Simulation summary

Crystal, Case, Method, Remark, Stable charge across the gap of Al0.25Ga0.75N [e]
N dangling bond (two Si back-bonds) carrying added H in the interface region of Si3N4 on polar Al0.25Ga0.75N, "5.4 Å on the a-Si3N4 side of interface 1, Al0.25Ga0.75N(0001) metal face", hybrid DFT (HSE06), one site in one model; shallow levels aren't counted; a lower structure may be missing; a form with H as a separate proton is probably lower; a stable charge may be missing, 0.00